Compound & Symmetry & Case & Theory & Result & measured \\
\hline
Nb3Rh & #225 & - & HISS & density of states within about 0.2 eV of the Fermi level 0.418 states/eV per atom; mean Fermi velocity 3.696 10⁵ m/s & - \\
ordered Mg0.5Zn0.5S0.75Te0.25 & #65 & - & HSE06 & density of states within about 0.2 eV of the Fermi level 0.091 states/eV per atom; shear modulus (Hill average) 41.54 GPa; Young's modulus (Hill average) 105.4 GPa; Poisson's ratio (Hill average) 0.268; longitudinal speed of sound in a polycrystal 5.447 km/s; transverse speed of sound in a polycrystal 3.065 km/s & - \\
Ti2TaCu3 & #10 & - & MS1 & density of states within about 0.2 eV of the Fermi level 0.956 states/eV per atom & - \\
Zr2VMo2 & #166 & - & PBEsol & density of states within about 0.2 eV of the Fermi level 1.151 states/eV per atom; shear modulus (Hill average) 36.64 GPa; Young's modulus (Hill average) 102.1 GPa; elastic constant C11 194.4 GPa; elastic constant C12 127.8 GPa; elastic constant C13 138.3 GPa & - \\
Cu3Au-type MnPt3 & - & - & r2SCAN+rVV10 & density of states within about 0.2 eV of the Fermi level 0.711 states/eV per atom; mean Fermi velocity 4.749 10⁵ m/s; spin polarisation near the Fermi level 21.67 %; largest spin moment on one atom 4.039 μB & ordered moment = 3.6 μB (Cu3Au type, for Mn, 77 K, atomically ordered) \\
VGe2 & #139 & - & LDA & density of states within about 0.2 eV of the Fermi level 0.417 states/eV per atom; mean Fermi velocity 4.896 10⁵ m/s & - \\
Ir3InAl2 & #123 & lattice fixed to that of Ni3InAl2 & optB88-vdW & density of states within about 0.2 eV of the Fermi level 0.249 states/eV per atom & - \\
ZnCu & P-6m2 & - & PBEsol & density of states within about 0.2 eV of the Fermi level 0.301 states/eV per atom; mean Fermi velocity 10.25 10⁵ m/s; Drude plasma energy (mean over directions) 8.825 eV; Drude plasma energy (in the basal plane) 8.575 eV; Drude plasma energy (along c) 9.305 eV; resistivity times mean free path, ρλ (mean over directions) 7.315 10⁻¹⁶ Ω m² & - \\
Ti4AlAsN2 & #187 & - & MS-B86bl & density of states within about 0.2 eV of the Fermi level 0.444 states/eV per atom & - \\
YHfZr2 & #123 & - & PBEsol+SOC & density of states within about 0.2 eV of the Fermi level 1.514 states/eV per atom; mean Fermi velocity 3.583 10⁵ m/s & - \\
ZrMo2SiC4 & #156 & under biaxial strain of -1% in the (10-10) plane & PBEsol & density of states within about 0.2 eV of the Fermi level 0.338 states/eV per atom; energy relative to the unstrained cell 2.090 meV/atom; mean in-plane stress, positive in tension -2.737 GPa & - \\
IrPd5As & #123 & - & HSE06 & density of states within about 0.2 eV of the Fermi level 0.410 states/eV per atom; spin polarisation near the Fermi level -2.12 %; largest spin moment on one atom 1.360 μB & - \\